Calculated properties

compound	space group	theory	remark	mixing enthalpy with respect to P-3m1 BaLa2Co and P-3m1 BaLa2Cu [meV/atom]
Ba3La6CoCu2	P-31m	AM05	doubtful: it includes the strain energy of another functional's geometry	-20.10